| Compound | Space group | System | Theory | Result |
|---|---|---|---|---|
| TaNbV<sub>2</sub>O<sub>10</sub> | P4, tetragonal | sheared by +3.38% between the [100] and [001] axes | DFT (PBE) | calculated energy band gap 1.69 eV |
| IrCo<sub>3</sub>GeSi<sub>3</sub> | R3, rhombohedral | under 1.5 GPa | DFT (PBEsol) | average volume per atom 11.5 A^3/atom |